At the r²SCAN + spin-orbit coupling + Boltzmann transport with a constant mean free path level, La2Te5 (Cmcm) (r2SCAN structure, axes a < c < b) (remark: the same calculation in r2SCAN missed its lab check; without dispersion, so weakly bound layers or chains may lie too far apart; the mean Hall coefficient's sign depends on the scattering that is assumed; may not be converged; so anisotropic that a polycrystal's value can lie far from the mean; numerically unsure, as it hardly conducts in one direction) shows a 295 K ordinary Hall coeff. (low field, B along a, − for electrons, + for holes) of -33.4 ×10⁻¹⁰ m³/C, an ordinary RH at 295 K (H ∥ b, low-field limit, negative if electron-like) of -0.001 ×10⁻¹⁰ m³/C, a RH (ordinary, B → 0, B ∥ c, T = 295 K, negative if electron-like) of -13.1 ×10⁻¹⁰ m³/C and a direction-averaged ordinary low-field Hall coefficient RH at 295 K (negative for electrons) of -15.5 ×10⁻¹⁰ m³/C.
According to transition-state theory on r²SCAN+rVV10, the reaction Zr-O + H2O → Zr-OH + H-O of one molecule with one Zr-O bond in amorphous ZrO2 (at one 2.05 Å bond picked as typical, with the attacked Zr bonded to 6 O, and the leaving O to 3 Zr at angles of 99° and 125° to the bond) (remark: not checked against measurements; a learned potential made the glass; other bonds change too; the search is unsure in glasses with a metal; the attacked bond doesn't fully break; no tunnelling or back reaction) has a decadic logarithm of the rate in s⁻¹, normalised per bond, with the dissolved molecules in equilibrium with 1 bar of gas at 400 °C of -9.1 and a decadic logarithm of the rate in s⁻¹, normalised per bond, with the dissolved molecules in equilibrium with 1 bar of gas at 900 °C of -3.3.
At the HSE06 ΔSCF on r²SCAN geometries level, a Zn atom (with a share of the trapped electrons; neighbours O at 1.97, 2.04 and 2.12 Å; nearest metal Ga at 2.42 Å; 1.68 Å from the defect) at an O vacancy (charge 0; the missing O was bonded to 1 In, 1 Ga and 1 Zn; nearest metals Zn at 1.7 Å, Ga at 1.7 Å, In at 2.5 Å, Ga at 2.6 Å and In at 2.9 Å) in InGaZnO₄ with an amorphous structure (remark: not checked against measurements; a learned potential made the glass; includes a lasting rearrangement of the glass) shows a Zn 2p binding energy relative to the average for zinc in the defect-free film of -0.38 eV.
According to CCSD(T)//ωB97X-D3(BJ), the electron-induced dipolar dissociation of gaseous MoF(NH₂) into F⁻ and Mo(NH₂)⁺ (remark: not checked against measurements) has a thermochemical threshold Eth(0 K) of 9.00 eV.